the reaction (CH3)3CNH2* → CH3C(CH2)(CH3)NH2* + H* on Mo(110) precovered with 2.3 (EtCp) per nm², 1.75 nm² cell; r2SCAN+rVV10//rev-vdW-DF2 (remark: the same calculation in rev-vdW-DF2 missed its lab check on clean surfaces' barriers; any barrier to entering the layer is left out); transition-state energy relative to the gas-phase reactant -0.08 eV
InMe3 adsorbed on α-cristobalite SiO2(101) with 4.9 NH2 per nm², non-dissociative adsorption, θ = 0.61 nm⁻²; r2SCAN+rVV10 (remark: the surface is metastable, as it has a lower form); distortion energy of the surface on adsorption 0.26 eV; energy cost of distorting the adsorbate from its free geometry to its adsorbed geometry 0.12 eV; interaction energy of adsorbate and substrate frozen in their adsorbed geometries -1.53 eV; adsorption energy contribution from nonlocal vdW correlation -0.30 eV
single Ta atom adsorbed at the B step edge (triangular microfacet) of Co(0001); transition-state theory on r2SCAN+rVV10 with RPBE's prefactor (remark: this method missed its lab check on barriers); hop-over (roll-over) step-descent rate per path at 25 °C 1.3e-10 s⁻¹; hop-over (roll-over) step-descent rate per path at 100 °C 3.7e-06 s⁻¹; hop-over (roll-over) step-descent rate per path at 250 °C 0.44 s⁻¹; hop-over (roll-over) step-descent rate per path at 400 °C 290 s⁻¹
amorphous 2:1:3 indium-gallium-zinc oxide, In atom (bonded to 6 O at 2.05 to 2.48 Å), pristine, quenched model 7; r2SCAN with semicore states (remark: such values missed their lab check, which had only other elements; a learned potential made the glass); ¹¹⁵In NMR quadrupolar coupling parameter C_Q -368 MHz
SiMe4 adsorbed on Si(100)-(2×1), with one NH2 and one H on each dimer, and every NH2 on the same side of the row, non-dissociative adsorption, θ = 0.85 nm⁻²; r2SCAN+rVV10; smallest interatomic distance between non-bonded adsorbate C and surface H atoms 2.65 Å
B4 ZnO, Re-for-Zn substitution, charge +3, spin 1, about C3v symmetry, nucleus: Zn with 4 O at 1.90 to 2.23 Å, 3.11 Å from the atom with the most spin, mean of 3 alike; PBEsol on HSE06 geometries (remark: the isotropic part lacks core polarization); isotropic part of the zinc-67 hyperfine coupling 15.6 MHz; Zn-67 anisotropic HFCC A_dip (A∥ = A_iso + 2A_dip) 0.38 MHz
pristine Rh(111), C atom (in CH3; bonded to 3 H, and to 3 Rh of the surface; one of 2 alike) of the adsorbed product of the step AlMe2* → AlMe* + Me* (earlier: AlMe3 monomer dissociates at its bond to Me), surface coverage 1.01 nm⁻²; r2SCAN ΔSCF on r2SCAN+rVV10 geometries (remark: its lab check passed, but had no case like this; the product may have lower forms); C 1s core-level binding energy (CLBE, Fermi-level reference, aligned to one measured peak) 284.04 eV
monoclinic HfO₂ [P2₁/c], Ba–H complex (Ba_Hf–Hᵢ), net spin moment: 1 μB for charge 0, 0 μB for charge -1, metastable defect configuration for charge -1; DFT (r2SCAN) (remark: one charge is never the lowest (negative U); this method missed its lab check); (0/−) thermodynamic transition level above the valence band edge 0.72 eV; (0/−) thermodynamic transition level below the conduction band edge 3.87 eV
wurtzite GaN, Mg–vacancy complex (Mg_Ga–Va_N), spin-polarized, total moment 1 μB at charge state +1 and 0 μB at charge state 0; DFT (r2SCAN) (remark: one charge is never the lowest (negative U); from an extrapolated curve; such barriers missed their lab check, and real ones can be far lower); Marcus barrier for electron capture in charge state +1 0.55 eV; Marcus barrier for hole capture in charge state 0 0.09 eV
the reaction N2H4* → 2 NH2* on Ir(211) precovered with 9.1 NH per nm², 1.09 nm² cell; harmonic transition-state theory on RPBE//rev-vdW-DF2 (remark: the barrier may be too high, as the path starts above the reactants' lowest state; the saddle has no imaginary mode on a rigid slab; the layer rearranges into a higher form than its reference, and a lower one may exist; the barrier may be too low, as DFT didn't follow the whole path; any barrier to entering the layer is left out); log10(reaction probability per collision from the gas) at 300 °C, site blocking by the layer ignored -12.5
surface-hydroxylated bixbyite-structured In₂O₃(111) bearing 3.4 bridge-bonded OH per nm², surface In atom (bonded to 5 O; 1.4 Å below the adsorbate-free surface's top heavy atom) beside the adsorbed product of the step O-InMe2* + O3 → O-InMe(CH2-OOOH)* (earlier: InMe3 binds at O-H and loses Me as CH4), surface coverage 0.56 nm⁻²; PBEsol ΔSCF on r2SCAN+rVV10 geometries (remark: its lab check passed, but had no case like this; the product may have lower forms); In 3d5/2 chemical shift referenced to the substrate's own In 3d5/2 line 0.37 eV
bixbyite Y₂O₃, F–Ge complex (F_O–Ge_Y), charge -1, spin 1/2, on the Y site with 6 O at a mean 2.28 Å, about C1 symmetry, nucleus: Y with 1 F at 2.22 Å and 5 O at 2.23 to 2.34 Å, 3.48 Å from the atom with the most spin; r2SCAN on HSE06 geometries; local spin population from Voronoi analysis 0.056 electrons
gas-phase dissociative electron attachment e⁻ + BMe(NMe2)2 → BMe(NMe2)⁻ + NMe2; CCSD(T)//ωB97X-D3(BJ) (remark: not checked against measurements); 0 K thermochemical threshold energy 4.69 eV
the reaction Co(CH2CHCH2)(CO)3* → Co(CH2CHCH2)(CO)2* + CO* on Co/Si-terminated CoSi2(110); rev-vdW-DF2 (remark: DFT didn't follow the whole path); transition-state Co–C bond length for the bond being broken 1.81 Å; ν‡ (magnitude of the imaginary frequency, fixed slab) 52 cm-1; q_Bader(ads) at the TS 0.00 e; zero-point energy correction to the forward activation energy -0.01 eV
RuTi [Pm3̄m], vacancy-mediated Ni diffusion, on the Ru sublattice, in a pair with one Ru vacancy; DFT (r2SCAN); Bader atomic charge of nickel in the transition-state configuration -1.08 e; m_Ni at the TS 0.51 Bohr magnetons; relaxation volume at the saddle point -0.4 Å^3; nearest nickel-titanium distance at the transition state 2.57 Å; nearest nickel-ruthenium distance at the transition state 2.94 Å
HfZrO₄ [Pc], Al–N complex (Al_Hf–N_O), polar orthorhombic phase, Hf and Zr in alternate (001) planes, charge +1, spin 1/2, on the O site with 2 Hf and 1 Zr at a mean 2.11 Å, about C1 symmetry, nucleus: N with 1 O at 1.40 Å, 1 Al at 1.93 Å and 1 Zr at 2.36 Å, part of the defect and with the most spin; hybrid DFT (HSE06); principal component of A(¹⁴N) with the smallest absolute value -8.01 MHz; ¹⁴N A-tensor eigenvalue of intermediate magnitude -10.1 MHz; largest-magnitude principal component of the nitrogen-14 hyperfine interaction 117 MHz; core spin-polarisation contribution to the ¹⁴N Fermi contact term -42.2 MHz